| crystal | case | functional | distance between Au and its nearest neighbor F in the +1 charge state [Å] | distance between Au and its nearest neighbor Mg in the -1 charge state [Å] |
|---|---|---|---|---|
| rutile magnesium fluoride | point defect Au_i | HSE06 hybrid DFT | 2.13 | 2.48 |